Calculated properties

Q: What does r²SCAN give for hexagonal Ga3Ni2Y (space group P6/mmm)?
A: The R(450 nm) is 45 %, the R(550 nm) is 56 %, the R(633 nm) is 60 % and the R(650 nm) is 60 %.

Task: estimate the r²SCAN result for La4B3C4 (space group P2/m).
Answer: R(450 nm) 27 %, R(550 nm) 29 %, R(633 nm) 30 % and R(650 nm) 29 %